Within r²SCAN, solute N at the asymmetric Σ75 (3 -4 0)/(2 -11 10) interface between two CsCl-type NiAl grains misoriented by 52.2° (lowest configuration found in the search, areal density 3.25 solute atoms/nm²) (remark: not checked against measurements; may depend on the cell's size) is found to have a mean E_seg per solute atom (vs. most stable site in bulk NiAl, negative = bound) of -1.88 eV.